Computed values

beta-Ge3N4 (space group P63/m), -3% biaxial strain in the (10-10) plane, other dimensions held; M05-2X; calculated smallest direct gap: 7.644 eV
V3Mo5 (space group P4/mmm), at 12 GPa; HSE12s+SOC (remark: doubtful: the average over energy may be far from the value at the Fermi level itself, and can even change the other way); density of states within about 0.2 eV of the Fermi energy: 0.453 states/eV per atom